The (100) surface of Ca4Sb2N (I4/mmm) (7.1 Å film) was studied in HSE06, where its computed E_gap equals 0.00 eV.
The (100) surface of HfGeS (P4/nmm) (7.2 Å film) was studied in HSE06 (remark: doubtful), where its computed minimum direct energy gap equals 0.744 eV.
The (010) surface of Sr₃Au₄Al₂ (C2/m, No. 12) (d_slab = 9.1 Å) was studied in HSE06, where its density of states N(E) averaged over approximately EF ± 0.2 eV equals 0.395 states/eV per atom.
Within r²SCAN, an indium dopant on a platinum site in orthorhombic platinum silicide (1 out of 16) (remark: doubtful) is found to have a substitutional energy of 3.64 eV.
Within r²SCAN, Pb substituting for Tl in TlBiSSe (R3m) (1 in 7) (remark: doubtful) is found to have a substitutional energy of 0.63 eV.
Within PBEsol, the (100) surface of CaMnRuGe2 (I-4m2) (8.0 Å film) is found to have a surface energy γ of 1.65 J/m².
Within r²SCAN, an arsenic dopant on a phosphorus site in KNa₂Au₃P₂ (R3̄m, No. 166) (1 out of 16) is found to have an a of 5.888 Å, a cell length c of 18.76 Å, an avg. dopant–NN distance (3 neighbors) of 2.526 Å and a per-atom volume change ΔV/V0 of 0.206 %.
Ge substituting for Nb in 2H-NbS2 (P63/mmc) (1 in 8) was studied in HISS (remark: doubtful: the cells may differ in a second way, such as a distortion that only some of them made, so their differences needn't come from the stated change), where its density of states N(E) averaged over approximately EF ± 0.4 eV equals 0.369 states/eV per atom.
Within optPBE-vdW, the (101) surface of WMo₈ (I4/mmm, No. 139) (d_slab = 8.9 Å) (remark: doubtful: it includes the strain energy of another functional's geometry) is found to have a surface energy γ of 3.29 J/m².
Within rMS-RPBEl, Ti2Rh (I4/mmm) is found to have a density of states N(E) averaged over approximately EF ± 0.4 eV of 0.582 states/eV per atom.
Within r2SCAN+D3(BJ)-ATM, the (100) surface of SrPd₂ZnAl (I4̄m2, No. 119) (d_slab = 4.2 Å) is found to have a surface energy γ of 1.14 J/m².
CuAl₃ (P3̄m1, No. 164) was studied in HSE12s, where its density of states N(E) averaged over approximately EF ± 0.4 eV equals 0.286 states/eV per atom.
B1 titanium monocarbide was studied in MACE-MPA-0 (machine-learned potential), where its bulk modulus B0 equals 275 GPa. Experiment gives it a bulk modulus of 242 GPa (cubic, polycrystal, 293 K).
The (100) surface of MgCoZn₁₂ (C2/m, No. 12) (d_slab = 10.4 Å) was studied in r²SCAN, where its surface energy γ equals 1.19 J/m².
Within r²SCAN, a neutral arsenic interstitial in In₇As₅Sb₂ (Immm, No. 71) (relative to the pure elements, supercell of 28 atoms) is found to have a formation energy of 0.54 eV.
Within HSE06, the (001) surface of La₂PtPd₂ (Immm, No. 71) (d_slab = 4.0 Å) is found to have a work function of 2.42 eV.
YAlSn₂ (P4/mmm, No. 123) was studied in PBEsol, where its density of states N(E) averaged over approximately EF ± 0.4 eV equals 0.460 states/eV per atom.
Within LDA, the (101) surface of Tl2SeCl2Br4 (I4/m) (17.4 Å film) is found to have a computed E_gap of 1.68 eV.
A neutral titanium vacancy defect (site 3 of 3) in Ti₅Fe₄Ga (P4/mmm, No. 123) (supercell of 40 atoms) was studied in PBEsol, where its mean outward NN displacement Δr around the defect equals -0.076 Å and its displacement d_max of the most displaced host atom equals 0.185 Å.
Within PBEsol, an iron dopant on a chromium site in Zr₂CrZn (P4/mmm, No. 123) (1 out of 8) is found to have a substitutional energy of -0.86 eV.
Within r2SCAN+D3(BJ), a neutral Se-on-P antisite in AlPSe3 (C2/m) (30-atom cell, from the pure elements) is found to have a formation energy of 0.77 eV.
The (112̄0) surface of SrZrPI (R3m, No. 160) (d_slab = 4.0 Å) was studied in HSE12s, where its computed minimum direct energy gap equals 0.283 eV.
A zinc dopant on a boron site (site 2 of 2) in GaBP₂ (P3m1, No. 156) (1 out of 8) was studied in HSE06, where its computed maximum gap around the Fermi energy equals 0.958 eV and its computed gap between the highest occupied and lowest unoccupied levels equals 0.000 eV.
A silicon dopant on a carbon site (site 1 of 2) in Zr₅C₄O (C2/m, No. 12) (1 out of 12) was studied in optB86b-vdW, where its density of states N(E) averaged over approximately EF ± 0.4 eV equals 0.301 states/eV per atom.